[G0W0@r²SCAN] ClH₃Sr₂ (#164): calculated E_g,dir − E_g (G0W0, no excitonic effects) = 0.00 eV
[G0W0@r²SCAN] Lu3SeSF5 (R3m): calculated E_g,dir − E_g (G0W0, no excitonic effects) = 0.00 eV
[G0W0@r²SCAN] cubic cadmium monosulfide (#216): calculated E_g,dir − E_g (G0W0, no excitonic effects) = 0.00 eV
[G0W0@r²SCAN] BaAl₂H₈ (barium tetrahydroaluminate) (#166): calculated E_g,dir − E_g (G0W0, no excitonic effects) = 0.32 eV
[G0W0@r²SCAN] LiPO₃ (lithium metaphosphate) (#15): calculated E_g,dir − E_g (G0W0, no excitonic effects) = 0.10 eV
[G0W0@r²SCAN] CaCO₃ (calcium carbonate) (#19): calculated E_g,dir − E_g (G0W0, no excitonic effects) = 0.00 eV
[G0W0@r²SCAN] B₃Na₃O₉Sc₂ (#167): calculated E_g,dir − E_g (G0W0, no excitonic effects) = 0.00 eV
[G0W0@r²SCAN] AlBaN₇O₂Si₅ (#1): calculated E_g,dir − E_g (G0W0, no excitonic effects) = 0.61 eV
[G0W0@r²SCAN] AcRbS₂ (#166): calculated E_g,dir − E_g (G0W0, no excitonic effects) = 0.15 eV
[G0W0@r²SCAN] CsH₂P (#4): calculated E_g,dir − E_g (G0W0, no excitonic effects) = 0.13 eV
[G0W0@r²SCAN] GaP₃O₉ (gallium metaphosphate) (#9): calculated E_g,dir − E_g (G0W0, no excitonic effects) = 0.03 eV
[G0W0@r²SCAN] MgI₂ (magnesium diiodide) (#227): calculated E_g,dir − E_g (G0W0, no excitonic effects) = 0.00 eV
[G0W0@r²SCAN] spodiosite-type AsCa₂ClO₄: calculated E_g,dir − E_g (G0W0, no excitonic effects) = 0.02 eV
[G0W0@r²SCAN] Zn3(SO4)2(TeO3) (P1): calculated E_g,dir − E_g (G0W0, no excitonic effects) = 0.04 eV
[G0W0@r²SCAN] NaAlTe2 (I4/mcm): calculated E_g,dir − E_g (G0W0, no excitonic effects) = 0.03 eV
[G0W0@r²SCAN] AlClSe (#62): calculated E_g,dir − E_g (G0W0, no excitonic effects) = 0.12 eV
[G0W0@r²SCAN] smithsonite (zinc(II) carbonate) (#167): calculated E_g,dir − E_g (G0W0, no excitonic effects) = 0.97 eV
[G0W0@r²SCAN] RbLaO2 (R-3m): calculated E_g,dir − E_g (G0W0, no excitonic effects) = 0.00 eV
[G0W0@r²SCAN] Ca₂MgSi₂O₇ (dicalcium magnesium disilicate) (#14): calculated E_g,dir − E_g (G0W0, no excitonic effects) = 0.00 eV
[G0W0@r²SCAN] KSi₂O₄(OH) (potassium hydrogen disilicate) (#19): calculated E_g,dir − E_g (G0W0, no excitonic effects) = 0.01 eV
[G0W0@r²SCAN] BeC₂N₄Sr (#122): calculated E_g,dir − E_g (G0W0, no excitonic effects) = 0.13 eV
[G0W0@r²SCAN] spinel magnesium orthogermanate: calculated E_g,dir − E_g (G0W0, no excitonic effects) = 0.00 eV